Computed values

| formula | space group | case | method | 1D u_rms(Sr) at 298 K (r2SCAN) [Å] |
|---|---|---|---|---|
| SrY2Zr6N9 | C2/m | element: Sr | r2SCAN, harmonic | 0.056 |